{"compound": "ZnCu2RuSc4", "space_group": "R-3m, no. 166", "method": "r²SCAN", "field gradient Vzz (Ru) [×10²¹ V/m²]": 1.59, "field gradient's asymmetry (Ru)": 0.00, "quadrupole coupling size (Ru) [MHz]": 17.7, "highest NQR line (Ru) [MHz]": 5.31, "field gradient Vzz (Cu) [×10²¹ V/m²]": -0.55, "field gradient's asymmetry (Cu)": 0.00}
{"compound": "CuLiSbO4", "space_group": "Imma, no. 74", "method": "r²SCAN", "volume [Å³ per atom]": 11}